Q: What does PET-MAD-S 1.6 (machine-learned potential) give for PbSi5N8 (I-4)?
A: The second-order elastic constant C44 is 149.8 GPa.

Task: estimate the RPBE result for ordered Hf0.125Ti0.875Si (Pm).
Answer: calculated Eg 0.00 eV

Q: What does PBEsol give for InGa2N3 (I-4m2) (+1% strain applied along the [001] axis)?
A: The avg. transverse strain εT is -0.368 %.

Task: estimate the PBEsol result for a two-dimensional crystal of ordered W0.5Mo0.5S2 (+0.75% uniaxial strain along the shortest lattice vector).
Answer: EA 4.09 eV